{"formula": "Pb₂SbBr", "sg": "R-3m, No. 166", "xc": "r2SCAN+rVV10", "mean energy of the filled antimony 5p states measured from the Fermi level [eV]": -2.75, "number of electrons in occupied 4p states per Br atom": 5.4, "mean energy of the filled bromine 4p states measured from the Fermi level [eV]": -4.23}
{"formula": "Sr₂AuUS₅", "sg": "Cmc2₁, No. 36", "xc": "r²SCAN", "mean energy of the filled sulfur 3p states measured from the Fermi level [eV]": -2.72}
{"formula": "Y₄Te₃S", "sg": "Cmmm, No. 65", "xc": "r2SCAN+rVV10", "mean energy of the filled sulfur 3p states measured from the Fermi level [eV]": -5.65}
{"formula": "LaBi₅", "sg": "Cmmm, No. 65", "xc": "r2SCAN+rVV10", "mean energy of the filled bismuth 6p states measured from the Fermi level [eV]": -2.73}
{"formula": "Y4SbAs2Te", "sg": "P2/m", "xc": "r2SCAN+rVV10", "mean energy of the filled tellurium 5p states measured from the Fermi level [eV]": -4.12}
{"formula": "RbAgHfTeSeS", "sg": "P2₁/m, No. 11", "xc": "r2SCAN+rVV10", "mean energy of the filled sulfur 3p states measured from the Fermi level [eV]": -4.24}
{"formula": "Hf₄C₂As", "sg": "Cmcm, No. 63", "xc": "r²SCAN", "mean energy of the filled arsenic 4p states measured from the Fermi level [eV]": -4.42}
{"formula": "La₂AsS", "sg": "P4/mmm, No. 123", "xc": "r2SCAN+rVV10", "mean energy of the filled arsenic 4p states measured from the Fermi level [eV]": -2.63, "number of electrons in occupied 3p states per S atom": 4.6, "mean energy of the filled sulfur 3p states measured from the Fermi level [eV]": -4.39}
{"formula": "SrEuAg2Sb2", "sg": "P-3m1", "xc": "r2SCAN+rVV10", "mean energy of the filled antimony 5s states measured from the Fermi level [eV]": -10.00, "number of electrons in occupied 5p states per Sb atom": 4.3, "mean energy of the filled antimony 5p states measured from the Fermi level [eV]": -2.84}
{"formula": "Sn2PTe", "sg": "R-3m", "xc": "r2SCAN+rVV10", "mean energy of the filled tellurium 5s states measured from the Fermi level [eV]": -11.43, "number of electrons in occupied 5p states per Te atom": 4.2, "mean energy of the filled tellurium 5p states measured from the Fermi level [eV]": -3.03}
{"formula": "AuGe₃Te₄", "sg": "Imm2, No. 44", "xc": "r2SCAN+rVV10", "mean energy of the filled tellurium 5s states measured from the Fermi level [eV]": -11.66, "number of electrons in occupied 5p states per Te atom": 4.1, "mean energy of the filled tellurium 5p states measured from the Fermi level [eV]": -3.39}
{"formula": "TlNiMnSe₃", "sg": "P2₁/m, No. 11", "xc": "r²SCAN", "mean energy of the filled manganese 3d states measured from the Fermi level [eV]": -3.42, "number of electrons in occupied 4p states per Se atom": 4.6, "mean energy of the filled selenium 4p states measured from the Fermi level [eV]": -3.23}
{"formula": "La₆Sb₅As", "sg": "C2/m, No. 12", "xc": "r2SCAN+rVV10", "mean energy of the filled antimony 5p states measured from the Fermi level [eV]": -1.61, "number of electrons in occupied 4s states per As atom": 1.5, "mean energy of the filled arsenic 4s states measured from the Fermi level [eV]": -9.81, "number of electrons in occupied 4p states per As atom": 3.9, "mean energy of the filled arsenic 4p states measured from the Fermi level [eV]": -1.80}
{"formula": "Y8As4S3", "sg": "C2/m", "xc": "r²SCAN", "mean energy of the filled sulfur 3p states measured from the Fermi level [eV]": -5.13}
{"formula": "Ba2BiSnTe5", "sg": "Cmc21", "xc": "r2SCAN+rVV10", "mean energy of the filled tin 5s states measured from the Fermi level [eV]": -7.56, "number of electrons in occupied 5p states per Sn atom": 2.2, "number of electrons in occupied 5s states per Te atom": 1.8, "mean energy of the filled tellurium 5s states measured from the Fermi level [eV]": -11.33, "number of electrons in occupied 5p states per Te atom": 4.8, "mean energy of the filled tellurium 5p states measured from the Fermi level [eV]": -2.78}
{"formula": "La₄GeCBi", "sg": "Cmcm, No. 63", "xc": "r²SCAN", "mean energy of the filled bismuth 6p states measured from the Fermi level [eV]": -2.64}